{"formula": "Zr6CoGa2", "sg": "P-62m, hexagonal", "xc": "DFT-r2SCAN", "shear modulus [GPa]": 57, "modulus of elasticity in tension [GPa]": 146}
{"formula": "1T-chromium ditelluride", "xc": "r²SCAN+rVV10", "volume [Å³/atom]": 26.1}
{"formula": "CuCd2AlTe4", "sg": "Pmn2_1, orthorhombic", "xc": "HSE06+D3", "ΔHf [eV per atom]": -0.43}
{"formula": "Tb2Ir2Ge", "sg": "C2/c, monoclinic", "case": "(001) face", "xc": "DFT-r2SCAN", "work function Φ [eV]": 3.23}
{"formula": "gamma-calcium orthogermanate", "xc": "DFT-HSE06", "theoretical smallest valence-to-conduction band separation at the same k-point [eV]": 5.60}
{"formula": "PdSc8In7F48", "sg": "P-1, triclinic", "xc": "DFT-r2SCAN", "ΔHf [eV per atom]": -3.44}
{"formula": "TaFeB", "sg": "Pnma", "xc": "DFT-r2SCAN", "volume [Å³/atom]": 11.1}
{"formula": "ZrSnO4", "sg": "Cmmm, orthorhombic", "xc": "DFT-HSE06", "theoretical smallest valence-to-conduction band separation at the same k-point [eV]": 3.94}
{"formula": "Sc16RhAl47", "sg": "I4/mmm, tetragonal", "xc": "DFT-r2SCAN", "bulk modulus B [GPa]": 95}
{"formula": "CuZn2GaS4", "sg": "I-42m, tetragonal", "xc": "DFT-r2SCAN", "shear modulus [GPa]": 37, "modulus of elasticity in tension [GPa]": 97}
{"formula": "tetragonal LaBiOS2", "case": "(001) face", "xc": "r²SCAN+rVV10", "surface energy [J/m2]": 0.29}
{"formula": "HfTi2O6", "sg": "Pbcn, orthorhombic", "xc": "r²SCAN+rVV10", "crystal density [g/cm^3]": 6.59, "energy relative to the most stable decomposition products [meV per atom]": 1, "cohesion energy [eV per atom]": 7.27}